Calculated properties

We ran DFT-r2SCAN on the bound vacancy–iodine pair in W (Pm-3n) (energetically most favorable W site, I adjacent to 14 W) (remark: not checked against measurements; the small cell strains the interstitial, raising its energy) and found that its interstitial I–vacancy binding energy without zero-point correction (positive = attractive) is 10.70 eV and its vacancy trapping energy of interstitial iodine with zero-point correction (positive when trapping is favorable) is 10.72 eV.

We ran RPBE on rescaled r2SCAN geometries on I at a vacancy trap on the Ta sublattice of TaN (P-6m2) (I coordinated by 6 N and 8 Ta) (remark: not checked against measurements; the small cell strains the interstitial, raising its energy) and found that its interstitial I–vacancy binding energy without zero-point correction (positive = attractive) is 9.78 eV and its I–vacancy binding energy (relative to interstitial I, positive for attraction, with r2SCAN ZPE correction) is 9.81 eV.

We ran DFT-r2SCAN on I at a vacancy trap on the Ti sublattice of TiSi<sub>2</sub> (Fddd) (I coordinated by 4 Ti and 10 Si, one Si displaced from its lattice site onto the Ti sublattice) (remark: not checked against measurements; the small cell strains the interstitial, raising its energy) and found that its interstitial I–vacancy binding energy without zero-point correction (positive = attractive) is 2.41 eV and its vacancy trapping energy of interstitial iodine with zero-point correction (positive when trapping is favorable) is 2.41 eV.